Simulation summary

Q: What does rev-vdW-DF2 give for Ti(CH3CH(CH3)O)4 adsorbed on N/Ti-terminated TiN(100)?
A: The shortest bond from adsorbate Ti to surface N is 1.91 Å, the shortest bond from adsorbate Ti to surface Ti is 2.92 Å, the shortest bond from adsorbate O to surface Ti is 2.10 Å, the C-C bond length within the adsorbate is 1.53 Å, the Ti-O bond length within the adsorbate is 2.01 Å and the longest C-O bond length within the adsorbate is 1.43 Å.